DFT results

compound	space group	method	result
LaIrGaN	P4/nmm	r2SCAN	interband imaginary permittivity ε″ at 0.5 eV 116; interband imaginary permittivity ε″ at 0.75 eV 30; interband imaginary permittivity ε″ at 1 eV 9.6; interband imaginary permittivity ε″ at 1.25 eV 4.9; interband imaginary permittivity ε″ at 1.5 eV 3.2; interband imaginary permittivity ε″ at 2 eV 5.0
MnNi6Ir	P4/mmm	r2SCAN	interband imaginary permittivity ε″ at 3 eV 16; interband imaginary permittivity ε″ at 5 eV 5.2
SrAlSb	Pnma	r²SCAN+rVV10	interband imaginary permittivity ε″ at 3 eV 15; interband imaginary permittivity ε″ at 5 eV 6.2
La2Ni3Ga2	Cmcm	r2SCAN	interband imaginary permittivity ε″ at 0.5 eV 76; interband imaginary permittivity ε″ at 0.75 eV 52; interband imaginary permittivity ε″ at 1 eV 39; interband imaginary permittivity ε″ at 1.25 eV 32; interband imaginary permittivity ε″ at 1.5 eV 28; interband imaginary permittivity ε″ at 2 eV 21
CaPd15Bi4	P4/mmm	r2SCAN	interband imaginary permittivity ε″ at 3 eV 12; interband imaginary permittivity ε″ at 5 eV 6.9
Ba2GeSi	Amm2	r2SCAN	interband imaginary permittivity ε″ at 0.5 eV 13; interband imaginary permittivity ε″ at 0.75 eV 13; interband imaginary permittivity ε″ at 1 eV 16; interband imaginary permittivity ε″ at 1.25 eV 8.4; interband imaginary permittivity ε″ at 1.5 eV 7.7; interband imaginary permittivity ε″ at 2 eV 11
HfZrZn3	Cmcm	r2SCAN	interband imaginary permittivity ε″ at 0.5 eV 56; interband imaginary permittivity ε″ at 0.75 eV 37; interband imaginary permittivity ε″ at 1 eV 25; interband imaginary permittivity ε″ at 1.25 eV 18; interband imaginary permittivity ε″ at 1.5 eV 18; interband imaginary permittivity ε″ at 2 eV 13
MgCoRuSn	F-43m	r2SCAN	interband imaginary permittivity ε″ at 3 eV 7.2; interband imaginary permittivity ε″ at 5 eV 8.1
CaAg8Ga4	I4/mmm	r2SCAN	interband imaginary permittivity ε″ at 3 eV 7.2; interband imaginary permittivity ε″ at 5 eV 4.4
La3Pt4Cu2	C2/m	r2SCAN	interband imaginary permittivity ε″ at 3 eV 16; interband imaginary permittivity ε″ at 5 eV 7.4
BaRh2Si2	Fddd	r2SCAN	interband imaginary permittivity ε″ at 3 eV 8.4; interband imaginary permittivity ε″ at 5 eV 6.4
MgZn2Ga5	Immm	r2SCAN	interband imaginary permittivity ε″ at 3 eV 12; interband imaginary permittivity ε″ at 5 eV 2.2